Simulation summary

At the r2SCAN level, ordered HfZr0.5Ti0.5O (#12) shows a mean bond length at the Ti site for 3-fold coordination of 2.298 Å and a mean bond length at the Zr site for 3-fold coordination of 2.262 Å.